Simulation summary

## InZnON (Pmc2_1, #26)
r2SCAN shifted to the HSE06 gap results
calculated absorption onset energy minus bandgap: 0.04 eV
photon energy at which the direct absorption coefficient reaches 10 μm⁻¹: 2.09 eV
direct-transition absorption coefficient α(589 nm): 10 per μm
ideal PCE at 0.5 μm absorber thickness (direct transitions only): 31.4 %